Simulation summary

Compound & System & Theory & Remark & F 1s XPS chemical shift referenced to the F atom bonded to C in the free CF$_2$ molecule [eV] \\
\hline
4H-SiC(0001), with one H on each top Si atom & F atom (in CHF2; bonded to C; one of 2 alike) of reacted CF2 (turned into CHF2 (with H from the slab, on Si)), coverage 1.02 per nm² & PBEsol ΔSCF on r2SCAN+rVV10 geometries & not checked against measurements; other products may be lower & -3.94 \\